Ru<sub>5</sub>Al<sub>6</sub> in Immm
functional: r2SCAN
absorption cross section per unit volume of a small sphere in water from 400 to 700 nm: 21 μm²/μm³
absorption cross section per unit volume of a small sphere in water from 700 to 1350 nm: 6.6 μm²/μm³

Rb<sub>2</sub>HfBrCl<sub>5</sub> in I4mm
functional: r²SCAN+rVV10
n(Rb 4p) per atom summed over filled states: 6.0
Rb 4p-band center vs. VBM (occupied states): -8.92 eV
n(Hf 5d) per atom summed over filled states: 2.5
n(Br 4p) per atom summed over filled states: 5.5
Br 4p-band center vs. VBM (occupied states): -1.03 eV
n(Cl 3p) per atom summed over filled states: 5.5

PbCd(BO<sub>3</sub>)<sub>2</sub> in R-3
functional: r2SCAN
n(B 2p) per atom summed over filled states: 1.0
B 2p-band center vs. VBM (occupied states): -4.40 eV
n(O 2p) per atom summed over filled states: 5.0
O 2p-band center vs. VBM (occupied states): -2.90 eV

MoO<sub>2</sub> in R3m
functional: HSE06
calculated minimum vertical gap between the valence and conduction bands: 2.23 eV
calculated E<sub>g</sub> (with SOC): 1.10 eV

Ba<sub>5</sub>Sr<sub>6</sub> in Immm
functional: r2SCAN
magnetic moment: 0.01 μB/atom

KTl<sub>2</sub>IrBr<sub>8</sub> in P2/m
functional: r²SCAN+rVV10
interband imaginary permittivity ε″ at 3 eV: 2.2
interband imaginary permittivity ε″ at 5 eV: 2.0

NdGdH<sub>2</sub>Cl<sub>4</sub> in P-6m2
functional: r²SCAN+rVV10 shifted to the HSE06 gap
long-wavelength refractive index: 1.91
clamped-ion dielectric permittivity ε(∞): 3.64
index of refraction n for 589 nm light: 1.94
optical birefringence (λ → ∞): 0.121
double refraction for 589 nm light: 0.133
constringence: 38

La<sub>2</sub>Ir<sub>3</sub>Ga<sub>5</sub> in Ibam
functional: r2SCAN
La-5d N(E<sub>F</sub>) per eV per La atom: 0.55
La-4f N(E<sub>F</sub>) per eV per La atom: 0.074
Ir-5d N(E<sub>F</sub>) per eV per Ir atom: 0.40
Ga-4s N(E<sub>F</sub>) per eV per Ga atom: 0.039
Ga-4p N(E<sub>F</sub>) per eV per Ga atom: 0.32